First-principles data

AlF6NaTl2 (Fm-3m, cubic); vdW-DF3-opt2; CBM effective mass 0.49 m_e